Calculated properties

Q: What does r²SCAN give for the [1-10] Σ3 asymmetric tilt GB of face-centered cubic Al, boundary plane (11 11 -1)/(115)?
A: The shortest Al-Al distance is 2.73 Å.